DFT results

DFT (r2SCAN) run on orthorhombic VPbLiO4 in Fdd2, no. 43 finished: volume per atom = 13.4 Å³ per atom